MnCo3NiAl5 [R3m]
functional: DFT (r2SCAN)
bulk elastic modulus: 162 GPa

manganese gallate [R-3]
functional: r²SCAN+U
remark: the magnetic order is undecided
largest atom-resolved magnetic moment: 4.07 μ_B
magnetisation μ0M: 0.60 T
energy of the lowest non-ferromagnetic order relative to the ferromagnetic state: 0.0 meV per magnetic atom
experiment: MnGa2O4 (cubic, Fd-3m): ordered moment = 3.6 μB (for Mn, 4.2 K)

LiCaB9(001) [C2/m]
functional: DFT (r2SCAN)
E_surf: 2.01 J/m^2

IrSiTe3 [R-3]
functional: HSE06+D3
formation energy from the elements: -0.30 eV/atom

Al8Ge [I4/mmm]
functional: DFT (r2SCAN)
bulk elastic modulus: 88 GPa

Ba4CaH4(CN2)3 [P4/mbm]
functional: DFT (r2SCAN)
cell volume per atom: 16.7 Å³ per atom

Ca2ErTaO6 [R3]
functional: hybrid DFT (HSE06)
remark: 4f levels left out
calculated minimum direct band gap: 6.20 eV

Mg4Ti3O10 [C2]
functional: DFT (r2SCAN)
bulk elastic modulus: 149 GPa

NiIrSn2(010) [Pnnm], spin polarisation off
functional: r²SCAN+rVV10
vacuum work function: 4.35 eV

Ge5Te4S(010) [Imm2]
functional: RPBE
remark: relaxed again to a volume 10% larger than its try's
DFT (RPBE) adsorption energy for H*: 0.80 eV

Zr4MnBi2 [I4/mcm]
functional: DFT (r2SCAN)
cell volume per atom: 23.9 Å³ per atom

MgZn8As2Se4S2 [Imm2]
functional: r²SCAN+rVV10
formation energy from the elements: -0.69 eV/atom